compound, space group, functional, remark, distance to the convex hull [meV/atom], density ρ [g/cm3]
monoclinic Pr2MgPdO6, P2_1/c, DFT-r2SCAN, 4f levels left out, 0.0, 6.92